LaPaSe4 (P4/mmm) was studied in r²SCAN+rVV10, where its effective mass of holes in the a–b plane equals 0.32 mₑ and its hole mass parallel to the c-axis equals 1.5 mₑ.
Within r²SCAN+rVV10, orthorhombic C<sub>4</sub>H<sub>9</sub>Br<sub>2</sub>NO<sub>2</sub> (No. 19) is found to have a hole mass parallel to the c-axis of 17 mₑ, a hole mass along the a-axis of 27 mₑ and a hole effective mass along [010] of 41 mₑ.
Within r2SCAN, tetragonal Na<sub>2</sub>SrPuF<sub>8</sub> (No. 119) is found to have a hole mass parallel to the c-axis of 18 mₑ.
orthorhombic NH<sub>4</sub>CuPO<sub>4</sub>·H<sub>2</sub>O (No. 31) was studied in r²SCAN+rVV10, where its hole mass along the a-axis equals 0.77 mₑ and its hole mass parallel to the c-axis equals 5.4 mₑ.
Li2PbMgCl6 (R3) was studied in r2SCAN, where its effective mass of holes in the a–b plane equals 3.1 mₑ and its hole mass parallel to the c-axis equals 23 mₑ.
Within r²SCAN+rVV10, monoclinic RbTaSBr<sub>4</sub> (No. 5) is found to have a hole effective mass along [010] of 1.2 mₑ, a hole eff. mass (6° from a) of 4.4 mₑ and a m<sub>h</sub> at 6° to the (001) plane normal of 13 mₑ.
monoclinic Rb<sub>2</sub>Tl<sub>3</sub>NpO<sub>6</sub> (No. 12) was studied in r2SCAN, where its hole effective mass along [010] equals 0.78 mₑ, its m<sub>h</sub> at 6° to the (001) plane normal equals 1.4 mₑ and its hole eff. mass (6° from a) equals 2.1 mₑ.
monoclinic Y<sub>3</sub>Ag<sub>4</sub>MnS<sub>8</sub> (No. 12) was studied in r2SCAN, where its hole eff. mass (12° from a) equals 0.53 mₑ, its hole effective mass along [010] equals 0.77 mₑ and its m<sub>h</sub> at 12° to the (001) plane normal equals 0.99 mₑ.
monoclinic C<sub>12</sub>H<sub>10</sub>Li<sub>2</sub>O<sub>6</sub> (No. 15) was studied in r²SCAN+rVV10, where its hole mass parallel to the c-axis equals 1.8 mₑ and its hole effective mass along [010] equals 2.0 mₑ.
rhombohedral Ca<sub>3</sub>Fe<sub>2</sub>W<sub>2</sub>O<sub>12</sub> (No. 160) was studied in r²SCAN+U, where its effective mass of holes in the a–b plane equals 1.7 mₑ and its hole mass parallel to the c-axis equals 2.8 mₑ.
Within r2SCAN, tetragonal Ba<sub>2</sub>CaGa<sub>2</sub>O<sub>6</sub> (No. 139) is found to have an effective mass of holes in the a–b plane of 0.83 mₑ.
rhombohedral Ta<sub>3</sub>P<sub>6</sub>TeO<sub>24</sub> (No. 146) was studied in r2SCAN, where its effective mass of holes in the a–b plane equals 14 mₑ and its hole mass parallel to the c-axis equals 7.3 mₑ.
CaAlSiH (P3m1) was studied in r2SCAN, where its effective mass of holes in the a–b plane equals 0.42 mₑ and its hole mass parallel to the c-axis equals 0.49 mₑ.
Within r2SCAN, triclinic TaSb<sub>3</sub>O<sub>8</sub> (No. 1) is found to have an effective mass of holes at 2° to the b-axis of 2.6 mₑ and an effective mass of holes at 2° to the bc-plane normal of 9.5 mₑ.
orthorhombic Rb<sub>2</sub>LiSrCl<sub>5</sub> (No. 36) was studied in r²SCAN+rVV10, where its hole mass along the a-axis equals 5.4 mₑ and its hole mass parallel to the c-axis equals 15 mₑ.
Within r2SCAN, monoclinic Tl<sub>2</sub>Rh<sub>2</sub>SnO<sub>6</sub> (No. 12) is found to have a hole effective mass along [010] of 2.6 mₑ, an effective mass of holes at an angle of 7° to [10−1] of 4.3 mₑ and an effective mass of holes at an angle of 19° to [101] of 4.9 mₑ.
triclinic NiTeO<sub>2</sub> (No. 1) was studied in r²SCAN+U, where its effective mass of holes at an angle of 7° to [1−11] equals 1.6 mₑ, its effective mass of holes at an angle of 14° to [110] equals 1.6 mₑ and its effective mass of holes at an angle of 13° to [1−1−1] equals 6.6 mₑ.
monoclinic Cs<sub>2</sub>BaCd<sub>2</sub>O<sub>4</sub> (No. 12) was studied in r2SCAN, where its valence-band hole effective mass at an angle of 10° to c equals 2.7 mₑ, its hole effective mass along [010] equals 2.7 mₑ and its effective mass of holes at 10° to the bc-plane normal equals 6.6 mₑ.
Within r²SCAN+rVV10, rhombohedral Rb<sub>3</sub>Ac<sub>3</sub>NpSe<sub>8</sub> (No. 166) is found to have an effective mass of holes in the a–b plane of 2.5 mₑ and a hole mass parallel to the c-axis of 15 mₑ.
triclinic FeHfF<sub>6</sub> (No. 2) was studied in r²SCAN+U, where its m<sub>h</sub>* along [10−1] equals 14 mₑ.
monoclinic CsKRuO<sub>4</sub> (No. 11) was studied in r2SCAN, where its hole effective mass along [010] equals 47 mₑ and its effective mass of holes at an angle of 5° to [101] equals 48 mₑ.
orthorhombic RuBr<sub>2</sub>Cl<sub>2</sub> (No. 65) was studied in r²SCAN+rVV10, where its hole mass parallel to the c-axis equals 0.67 mₑ, its hole effective mass along [010] equals 7.2 mₑ and its hole mass along the a-axis equals 7.8 mₑ.
orthorhombic Ra<sub>2</sub>OCl<sub>2</sub> (No. 72) was studied in r²SCAN+rVV10, where its hole mass along the a-axis equals 2.4 mₑ and its hole mass parallel to the c-axis equals 14 mₑ.
monoclinic (H<sub>3</sub>O)(H<sub>2</sub>)Cl·2H<sub>2</sub>O (No. 9) was studied in r²SCAN+rVV10, where its hole effective mass along [010] equals 13 mₑ, its hole effective mass perpendicular to the bc plane equals 17 mₑ and its hole mass parallel to the c-axis equals 23 mₑ.